Calculated properties

HSE run on MgLi2SiS4 (C2) finished: calculated bandgap energy = 4.51 eV
PBEsol+DMFT run on Ba2MnZnO2SeS (P3m1), on the lattice of Sr2MnZnO2SeS finished: calculated bandgap energy = 1.91 eV
r²SCAN+D3(BJ)-ATM run on XeCl4 (I4/m), at 4 GPa finished: atomic volume = 27.3 Å³ per atom
GGA-PBEsol run on Cs2SnF2Br2Cl2 (Fmmm) finished: formation energy per atom = -1.91 eV/atom